DFT results

With r2SCAN, we obtain for Th1 Y1 Zn17 (R3m, #160) a formation energy of -0.27 eV/atom.

With r2SCAN, we obtain for interstitial Ga in α-NbO2 (I41/a) a lattice volume expansion due to a single gallium interstitial of 7.6 Å3 and a change in total magnetic moment of the cell on adding one Ga atom of 1 μ_B.

Calculations on Cu1 O3 Ta1 (C2/m, #12) with r2SCAN yield a ρ of 7.07 g/cm3, a decomposition energy ΔE_d (compound minus competing phases) of 42 meV per atom and a cohesive energy of 6.35 eV/atom.

With a learned potential, on slabs that it relaxed and DFT didn't, we obtain for Fe3 Si1 Zr2 (P6_3/mmc, #194) an area-weighted surface energy of the Wulff shape (MLIP-relaxed slabs, no DFT relaxation) of 2.67 J/m2, a Wulff area fraction of the main facet family from slabs relaxed with a machine-learning potential but not with DFT of 21 %, a Wulff shape flatness (MLIP-relaxed slabs, no DFT relaxation) of 1.01, an elongation of the Wulff construction from slabs optimized with a machine learning interatomic potential but not with DFT of 1 and a Wulff shape sphericity (MLIP-relaxed slabs, no DFT relaxation) of 0.99.

With r2SCAN, we obtain for Ga1 Mn2 Pt5 (Pbam, #55) a G of 74 GPa and an E-modulus of 198 GPa.

Calculations on BiScS3 (Pnma) with HSE06 yield a theoretical band gap E_g of 2.17 eV.

With r2SCANh, we obtain for I1 Mg16 S15 (I-43m, #217) a magnetic moment per atom of 0.00 μ_B/atom.

Calculations on ordered Hg0.25Cd0.75Te (P-4m2, #115) with PBEsol yield a G of 14 GPa and an E-modulus of 38 GPa.

Calculations on Gd2NCl3 (P-1) with r2SCAN (remark: the magnetic order is undecided) yield a largest local moment of 6.84 μ_B, a magnetization of 0.00 T and an E(lowest non-FM order) − E(FM) of -3 meV per magnetic atom.

In the lab, SnO2 (P42/mnm) shows a density of 6.95 g/cm³ (cassiterite, single crystal) and a cohesive energy of 1381.1 kJ/mol (atomisation enthalpy at 298 K). With r2SCAN+rVV10, we obtain for rutile SnO2 (P42/mnm) a ρ of 6.95 g/cm3, a decomposition energy ΔE_d (compound minus competing phases) of -548 meV per atom and a cohesive energy of 5.01 eV/atom.

Calculations on Al5Sb3Te3 (Pmm2) with HSE06 yield a theoretical band gap E_g of 1.50 eV.

Calculations on Gd11BiAl20O48 (F222) with r2SCAN (remark: the magnetic order is undecided) yield a magnetic moment per atom of 0.09 μ_B/atom.